Computed values

## amorphous HfO2 with 6.7 OH per 100 Å² of surface, tetrakis(dimethylamido)hafnium adsorbed on a full inhibitor layer of phenylphosphonic acid (bound by PhPO3H2 + OH* → PC6H5O3* + H* + H2O; 3.3 per nm²), 1.19 nm² cell
transition-state theory on HSE06-D3(BJ)//r2SCAN+rVV10 results
remark: not checked against measurements; one patch of a glass that a learned potential made; with estimated vibrations
Arrhenius activation energy of molecular desorption at 250 °C: 0.94 eV
log10(k_des/s⁻¹) for molecular desorption at 150 °C: 7.8
log10(k_des/s⁻¹) for molecular desorption at 250 °C: 10.0
log10(k_des/s⁻¹) for molecular desorption at 350 °C: 11.4

## amorphous MoO3 with 4.1 × 10¹⁴ OH/cm² (model of Mo native oxide), MoO2Cl2 adsorbed on a full inhibitor layer of pyridine (bound by pyridine → C5H4N* + H*; 2.0 per nm²), 1.46 nm² cell
transition-state theory on rev-vdW-DF2//r2SCAN+rVV10 results
remark: not checked against measurements; a structure isn't fully relaxed; its electronic state is in doubt; one patch of a glass that a learned potential made; with estimated vibrations
Arrhenius activation energy of molecular desorption at 400 °C: 1.58 eV
log10(k_des/s⁻¹) for molecular desorption at 250 °C: 2.4
log10(k_des/s⁻¹) for molecular desorption at 400 °C: 5.8
log10(k_des/s⁻¹) for molecular desorption at 550 °C: 8.0

## amorphous SiO2 with 4.1 OH per nm², tricarbonyl(trimethylenemethane)ruthenium adsorbed on a full inhibitor layer of octylphosphonic acid (bound by OctPO3H2 + OH* → PC8H18O3* + H2O; 4.1 per nm²), 1.45 nm² cell
transition-state theory on optB88-vdW//r2SCAN+rVV10 results
remark: not checked against measurements; one patch of a glass that a learned potential made; the slab has a lower form; with estimated vibrations
Arrhenius activation energy of molecular desorption at 250 °C: 0.67 eV
log10(k_des/s⁻¹) for molecular desorption at 150 °C: 9.6
log10(k_des/s⁻¹) for molecular desorption at 250 °C: 11.1
log10(k_des/s⁻¹) for molecular desorption at 350 °C: 12.2

## ruthenium (0001) surface with an ordered (2×2) oxygen adlayer in hcp hollows at 1/4 monolayer coverage, MoO2Cl2 adsorbed on a full inhibitor layer of butanethiol (bound by BuSH → C4H9S* + ½ H2; 5.7 per nm²), less one molecule per cell,, 1.76 nm² cell
transition-state theory on r2SCAN+rVV10 results
remark: not checked against measurements; it binds more strongly between the inhibitors; rates may be too high at low temperature; the reference layer relaxed to a lower form; with estimated vibrations
Arrhenius activation energy of molecular desorption at 400 °C: 0.50 eV
log10(ν_des / s⁻¹) for desorption of the intact molecule at 400 °C: 16.4
log10(k_des/s⁻¹) for molecular desorption at 250 °C: 11.6
log10(k_des/s⁻¹) for molecular desorption at 400 °C: 12.7

## bare NiAl(110) surface, methoxo(methyl)bis(methylcyclopentadienyl)hafnium adsorbed, 0.92 nm² cell
transition-state theory on r2SCAN+rVV10 results
remark: not checked against measurements
Arrhenius activation energy of molecular desorption at 250 °C: 1.08 eV
log10(ν_des / s⁻¹) for desorption of the intact molecule at 250 °C: 19.9
log10(k_des/s⁻¹) for molecular desorption at 150 °C: 7.0
log10(k_des/s⁻¹) for molecular desorption at 250 °C: 9.5
log10(k_des/s⁻¹) for molecular desorption at 350 °C: 11.2
log10(k_des/s⁻¹) for molecular desorption at 450 °C: 12.3

## Si(100)-2×1 fully covered by H–Si–Si–OH dimers with the same orientation along the row, methoxo(methyl)bis(methylcyclopentadienyl)hafnium adsorbed, 1.18 nm² cell
transition-state theory on HSE06-D3(BJ)//r2SCAN+rVV10 results
remark: not checked against measurements
Arrhenius activation energy of molecular desorption at 250 °C: 1.00 eV
log10(k_des/s⁻¹) for molecular desorption at 150 °C: 8.2
log10(k_des/s⁻¹) for molecular desorption at 250 °C: 10.5
log10(k_des/s⁻¹) for molecular desorption at 350 °C: 12.0
log10(k_des/s⁻¹) for molecular desorption at 450 °C: 13.1

## hydroxylated (0001) face of hexagonal La2O3 at an areal OH density of 10.0 nm⁻², MoCl5 adsorbed on a full inhibitor layer of aniline (bound by aniline + OH* → C6H6N* + H2O; 3.3 per nm²), 1.20 nm² cell
transition-state theory on rev-vdW-DF2//r2SCAN+rVV10 results
remark: not checked against measurements; the adsorbed precursor is ionized, so this holds only at about one per cell; the slab has a lower form; the surface has many forms, and lower ones may exist; with estimated vibrations
Arrhenius activation energy of molecular desorption at 400 °C: 0.67 eV
log10(k_des/s⁻¹) for molecular desorption at 250 °C: 10.1
log10(k_des/s⁻¹) for molecular desorption at 400 °C: 11.5
log10(k_des/s⁻¹) for molecular desorption at 550 °C: 12.4

## bare tetragonal W2N(001) in the β-Mo2N structure, MoCl5 adsorbed, 1.46 nm² cell
transition-state theory on rev-vdW-DF2//r2SCAN+rVV10 results
remark: not checked against measurements; its electronic state is in doubt; the slab has a lower form
Arrhenius activation energy of molecular desorption at 250 °C: 7.04 eV
log10(k_des/s⁻¹) for molecular desorption at 150 °C: -64.3
log10(k_des/s⁻¹) for molecular desorption at 250 °C: -48.2
log10(k_des/s⁻¹) for molecular desorption at 350 °C: -37.3
log10(k_des/s⁻¹) for molecular desorption at 450 °C: -29.5